DFT results

[r2SCAN meta-GGA] amorphous Ga-Zn oxide (Ga:Zn = 1:5), 60 Zn atoms, defect-free, quenched sample 5 (remark: not checked against measurements; a learned potential made the glass): standard deviation over atoms of the initial-state Zn 1s shift = 0.28 eV, lowest initial-state Zn 1s binding-energy shift (relative to their mean) = -0.66 eV, highest initial-state Zn 1s binding-energy shift (relative to their mean) = 0.81 eV